KPN2 (Fd-3m) / PET-MAD-S 1.6+D3(BJ) (machine-learned potential) / polycrystalline shear modulus in the Voigt-Reuss-Hill approximation: 114.9 GPa / Young's modulus (Voigt–Reuss–Hill average): 285.6 GPa / elastic constant C11: 267.8 GPa / elastic constant C12: 143.9 GPa / elastic constant C44: 173.6 GPa / Voigt-Reuss-Hill Poisson ratio ν_VRH: 0.243
Pd6AuCu (P4/mmm) / PBEsol / polycrystalline shear modulus in the Voigt-Reuss-Hill approximation: 58.54 GPa / Young's modulus (Voigt–Reuss–Hill average): 159.8 GPa / elastic constant C11: 241.8 GPa / elastic constant C12: 174.2 GPa / elastic constant C13: 174.3 GPa / elastic constant C33: 240.5 GPa
LaNiRuSn₂ (No. 129) / PET-OMat-S (machine-learned potential) / polycrystalline shear modulus in the Voigt-Reuss-Hill approximation: 31.48 GPa / Young's modulus (Voigt–Reuss–Hill average): 85.30 GPa / elastic constant C11: 148.3 GPa / elastic constant C12: 70.82 GPa / elastic constant C13: 77.45 GPa / elastic constant C33: 132.3 GPa
HfPtGe (No. 62) / PBEsol / polycrystalline shear modulus in the Voigt-Reuss-Hill approximation: 89.43 GPa / Young's modulus (Voigt–Reuss–Hill average): 232.8 GPa / Voigt-Reuss-Hill Poisson ratio ν_VRH: 0.301 / longitudinal wave speed cL in a polycrystal: 4.580 km s⁻¹ / transverse sound velocity vt of the polycrystalline aggregate: 2.442 km s⁻¹ / ΘD (elastic): 319.3 K
Sr₂ReCdO₆ (No. 225) / SevenNet-l3i5 (machine-learned potential) / polycrystalline shear modulus in the Voigt-Reuss-Hill approximation: 17.43 GPa / Young's modulus (Voigt–Reuss–Hill average): 49.99 GPa / elastic constant C11: 206.2 GPa / elastic constant C12: 86.33 GPa / elastic constant C44: 5.00 GPa / Voigt-Reuss-Hill Poisson ratio ν_VRH: 0.434
CaPbC2O6 (R-3) / MACE-MPA-0 (machine-learned potential) / polycrystalline shear modulus in the Voigt-Reuss-Hill approximation: 23.54 GPa / Young's modulus (Voigt–Reuss–Hill average): 63.01 GPa / elastic constant C11: 131.4 GPa / elastic constant C12: 60.01 GPa / elastic constant C13: 51.64 GPa / elastic constant C33: 58.90 GPa
NbCoGa (P-62m) / SevenNet-0 (machine-learned potential) (remark: doubtful: it relaxed to a cell whose proportions differ from the given one's by over 8%) / polycrystalline shear modulus in the Voigt-Reuss-Hill approximation: 44.78 GPa / Young's modulus (Voigt–Reuss–Hill average): 123.6 GPa / elastic constant C11: 238.0 GPa / elastic constant C12: 144.7 GPa / elastic constant C13: 155.5 GPa / elastic constant C33: 181.5 GPa
Co₅Ni₂ (No. 12) / SevenNet-0 (machine-learned potential) / polycrystalline shear modulus in the Voigt-Reuss-Hill approximation: 64.35 GPa / Young's modulus (Voigt–Reuss–Hill average): 170.2 GPa / Voigt-Reuss-Hill Poisson ratio ν_VRH: 0.322 / longitudinal wave speed cL in a polycrystal: 5.234 km s⁻¹ / transverse sound velocity vt of the polycrystalline aggregate: 2.680 km s⁻¹ / ΘD (elastic): 403.0 K
Ti₃VO₈ (No. 6) / PET-OMat-S (machine-learned potential) / polycrystalline shear modulus in the Voigt-Reuss-Hill approximation: 26.10 GPa / Young's modulus (Voigt–Reuss–Hill average): 70.52 GPa / Voigt-Reuss-Hill Poisson ratio ν_VRH: 0.351 / longitudinal wave speed cL in a polycrystal: 6.566 km s⁻¹ / transverse sound velocity vt of the polycrystalline aggregate: 3.144 km s⁻¹ / ΘD (elastic): 410.1 K
RuAgF6 (P-31c) / PBEsol / polycrystalline shear modulus in the Voigt-Reuss-Hill approximation: 6.97 GPa / Young's modulus (Voigt–Reuss–Hill average): 17.50 GPa / elastic constant C11: 17.66 GPa / elastic constant C12: 5.65 GPa / elastic constant C13: 9.55 GPa / elastic constant C33: 26.95 GPa
Nb₃Zr₂W₃ (No. 71), with the lattice vectors of Nb₃V₂W₃ / PET-MAD-S 1.6 (machine-learned potential) / polycrystalline shear modulus in the Voigt-Reuss-Hill approximation: 61.17 GPa / Young's modulus (Voigt–Reuss–Hill average): 167.5 GPa / Voigt-Reuss-Hill Poisson ratio ν_VRH: 0.369 / longitudinal wave speed cL in a polycrystal: 4.777 km s⁻¹ / transverse sound velocity vt of the polycrystalline aggregate: 2.176 km s⁻¹ / ΘD (elastic): 288.2 K
Y₃Sc₂In₂N₇ (No. 139) / PET-OMat-S+D3(BJ) (machine-learned potential) / polycrystalline shear modulus in the Voigt-Reuss-Hill approximation: 113.7 GPa / Young's modulus (Voigt–Reuss–Hill average): 278.6 GPa / elastic constant C11: 328.6 GPa / elastic constant C12: 76.47 GPa / elastic constant C13: 97.97 GPa / elastic constant C33: 319.0 GPa